{"compound": "V_O–H complex with a single H in a-InGaZnO₄ (quenched at 3 K/ps)", "system": "one H–Zn bond (1.69 Å) and one H–In bond (2.00 Å), first O neighbour of H at 2.72 Å, defect in the +1 charge state", "method": "DFT (r2SCAN)", "remark": "a learned potential made the glass; this method's wavenumbers just missed their lab check", "ω_max of H (harmonic) [1/cm]": 1368, "QTAIM charge of H [e]": -0.44}
{"compound": "alpha-quartz SiO2", "space_group": "P3221", "system": "Cu on Si's site, net spin 4 μB at charge +1 and 3 μB at charge 0", "method": "hybrid DFT (HSE06)", "remark": "the same atoms are lower as another defect; such values missed their lab check", "lattice relaxation energy in charge state +1, starting from the relaxed structure of charge state 0 [eV]": 1.00, "electron–phonon coupling strength (Huang–Rhys factor) in charge state +1, from the geometry of charge state 0": 28, "effective vibrational quantum ħΩ at charge +1 along the generalized coordinate Q between charge states +1 and 0 [meV]": 26, "lattice relaxation energy in charge state 0, starting from the relaxed structure of charge state +1 [eV]": 1.26, "electron–phonon coupling strength (Huang–Rhys factor) in charge state 0, from the geometry of charge state +1": 36, "effective vibrational quantum ħΩ at charge 0 along the generalized coordinate Q between charge states +1 and 0 [meV]": 28}